* cubic boron nitride, Si(B), net spin 1 μB at charge 0 and 0 μB at charge -1: HISS (remark: one charge is never the lowest (negative U)) configuration coordinate displacement ΔQ for the 0/-1 transition 2.47 amu^½ Å, max. atomic displacement, 0/-1 0.48 Å
* elementary step CHCNH* → CHCN* + H* at the Co/Si-terminated (110) surface of CoSi2: RPBE//rev-vdW-DF2 (remark: not checked against measurements) reaction energy with each species adsorbed separately 0.16 eV